InGaZnO4 in the amorphous state, In atom (bonded to 6 O; 3.43 Å from the defect) at interstitial H (charge -1; as H on metal; nearest metals Zn at 1.7 Å, Ga at 1.9 Å, In at 3.0 Å, In at 3.3 Å and Zn at 3.4 Å) | LAK on r²SCAN geometries (remark: such values missed their lab check, which had only other elements; a learned potential made the glass; usually not the lowest form at this charge) | quadrupole coupling constant C_Q of ¹¹⁵In 180 MHz